DFT results

r2SCAN on HSE06 geometries run on baddeleyite-type hafnium oxide, Fe interstitial, charge +2, spin 2, about Ci symmetry, nucleus: Hf with 7 O at 2.03 to 2.24 Å, 3.79 Å from the atom with the most spin, mean of 2 alike finished: net spin on the atom (in its Voronoi cell) = 0.005 electrons